* Ti6V4Fe3Ir3Bi2 in I-4m2: DFT (r2SCAN) rigidity modulus 61 GPa, elastic modulus 157 GPa
* CaLa2Ga in P4/mmm: DFT (r2SCAN) compression modulus 36 GPa
* Cs2CuVTe4 in Fddd: hybrid DFT (HSE06) calculated E_g^dir 1.64 eV, calculated band gap including spin-orbit coupling 1.34 eV
* Mg31BeSe32 in P-43m: HSEsol heat of formation -1.39 eV per atom